Simulation summary

## triclinic Tl3B3S10 (space group P-1, no. 2)
DD-r²SCANH with spin-orbit coupling results
computed band gap: 3.00 eV

## monoclinic As2Se2S (space group Cc, no. 9)
HSE06+D3 results
computed band gap: 1.28 eV
measured: As2Se2S (amorphous): optical gap 1.62 eV (298 K, glass; edge at 15% transmission, 0.178 cm thick (absorption about 8 cm-1), optical transmission)

## cubic H2Si2O3 (space group I213, no. 199)
HSE06 results
computed band gap: 8.26 eV

## MnBe2B2 (space group Immm), no spin
r²SCAN results
computed band gap: 0.00 eV

## tetragonal BaMg4GeSb2 (space group P4/mmm, no. 123)
DD-r²SCANH with spin-orbit coupling results
computed band gap: 0.78 eV

## monoclinic Rb2LuYO4 (space group P2/m, no. 10)
HSE06 results
computed band gap: 4.99 eV

## YAc2AlO6 (space group R-3)
HSE06 results
computed band gap: 6.27 eV

## trigonal Cs2TlGaF6 (space group P-3m1, no. 164)
HSE06 results
computed band gap: 5.61 eV

## rhombohedral Lu3IrO6 (space group R-3, no. 148)
HSE06 results
computed band gap: 3.95 eV

## monoclinic Sr2ScPaO6 (space group P21/c, no. 14)
HSE06 results
computed band gap: 5.43 eV

## tetragonal Sb2O3 (space group I41cd, no. 110)
HSE06 results
computed band gap: 3.82 eV
measured: Sb2O3 (senarmontite, Fd-3m): band gap 4.2 eV

## trigonal B4SeS3 (space group P-3m1, no. 164)
r²SCAN results
computed band gap: 2.55 eV

## monoclinic LiRhF4 (space group P21/c, no. 14)
HSE06 results
computed band gap: 3.19 eV

## rhombohedral LiLuS2 (space group R-3m, no. 166)
HSE06 results
computed band gap: 2.98 eV

## orthorhombic K2HgCdP2 (space group Ibam, no. 72)
r²SCAN+rVV10 results
computed band gap: 0.33 eV

## tetragonal W6FeP2 (space group P-4m2, no. 115), spin-unpolarized
r²SCAN results
computed band gap: 0.00 eV

## orthorhombic CoO2H (space group Pnnm, no. 58), spin-unpolarized
r²SCAN+rVV10 results
computed band gap: 1.26 eV

## triclinic Hg3Ga4Se9 (space group P1, no. 1)
an optimally tuned hybrid with spin-orbit coupling results
computed band gap: 1.83 eV

## tetragonal KMgInSb2 (space group I-4m2, no. 119)
DD-RSH-CAM with spin-orbit coupling results
computed band gap: 0.60 eV

## HoThSe2 (space group R-3m)
r²SCAN results
remark: 4f levels left out
computed band gap: 0.00 eV

## triclinic NaSiO2(OH) (space group P1, no. 1)
HSE06 results
computed band gap: 6.57 eV

## rhombohedral SiHS (space group R3, no. 146)
r²SCAN results
computed band gap: 2.59 eV

## trigonal Cs3Fe2Cl9 (space group P-3m1, no. 164)
r²SCAN+U results
computed band gap: 2.25 eV

## triclinic PdSe6Br2 (space group P-1, no. 2)
DD-r²SCANH with spin-orbit coupling results
computed band gap: 1.67 eV